Simulation summary

compound; symmetry; functional; enthalpy of formation [eV atom⁻¹]
Cu2SbTe2; #62; DFT-r2SCAN; -0.08